Q: What does PBE give for Ge2SiC (P3m1) (+3% biaxial (0001) strain at constant perpendicular cell length) (remark: doubtful)?
A: The near-Fermi-level density of states (DOS, window half-width ≈ 0.2 eV) is 0.109 states/eV per atom.

Q: What does PBEsol give for RuCoSi4 (R-3m) (external pressure of 16 GPa)?
A: The volume strain εV is -6.901 %.